Calculated properties

| Crystal | Symmetry | System | Theory | Remark | Result |
|---|---|---|---|---|---|
| Sr2AgBi (110) | Fm-3m, No. 225 | film 5.6 angstroms in thickness | PBEsol+D3(BJ) | doubtful | work function 2.4 eV |
| Ca2AuBi | Fm-3m, No. 225 | - | DFT-PBEsol | - | calculated band gap 0.0 eV |
| β-CsBiS2 | P21/c | (001) surface, 3.6 Å film | PBEsol+D3(BJ) | - | ionization energy 4.1 eV |
| AgZn2BO4 (100) | I-42m, No. 121 | film 11.8 angstroms in thickness | DFT-HSE06 | - | calculated band gap 2.1 eV |
| ScRu2RhGa4 | R-3m, No. 166 | Ge_Ga center (next to 6 Ga, 3 Rh, 4 Ru and 1 Sc), 1 of 16 replaced | DFT-HSE06 | - | density of states within about 0.4 eV of the Fermi level 0.230 states/eV per atom |
| silver(II) fluoride (010) | Pbcn, No. 60 | film 5.3 angstroms in thickness | AM05 | doubtful: it includes the strain energy of another functional's geometry | surface energy 0.6 J/m2 |
| MnNi2Zn | P4/mmm, No. 123 | neutral v_Mn center, 32-atom supercell, referenced to the pure elements | DFT-PBEsol | doubtful: it relaxed to a cell whose proportions differ from the given one's by over 8% | formation energy 1.3 eV |
| GaGeSb (10-11) | R-3m, No. 166 | film 14.5 angstroms in thickness | DFT-HSE06 | - | calculated band gap 0.0 eV |
| inverse trirutile Cr2TeO6 (001) | - | film 4.6 angstroms in thickness | HSE03 | - | electron affinity 3.3 eV |
| La8Si5As | I-4 | neutral La vacancy (site 2 of 2), 28-atom cell, from the pure elements | PET-OMAD-S (machine-learned potential) | - | formation energy 2.3 eV |
| BaPdRhGe2 | I-4m2 | In substituting for Pd, 1 in 5 | DFT-PBEsol | - | density of states within about 0.4 eV of the Fermi level 0.641 states/eV per atom |
| MnFePd4Al8 | P2/m, No. 10 | - | DFT-PBEsol | - | formation energy -0.6 eV/atom |
| Bi4Sb2S2Te7 | P1, No. 1 | - | PET-OMat-S+D3(BJ) (machine-learned potential) | without LO-TO splitting | highest zone-center phonon frequency 219 cm-1 |
| PtAu3 | - | (11-20) film, about 7 Å thick ({110} on the underlying cubic axes), with Li for the outermost Au | DFT-r2SCAN | doubtful | density of states within about 0.2 eV of the Fermi level 0.382 states/eV per atom |
| LaFe4Cu3O12 | Im-3 | neutral Fe vacancy, 40-atom cell, from the pure elements | DFT-PBEsol | - | formation energy 3.4 eV |
| In5AlN5As | P3m1, No. 156 | Zn_Al center, 1 of 4 replaced | r2SCAN+rVV10 | doubtful | substitution energy 1.9 eV |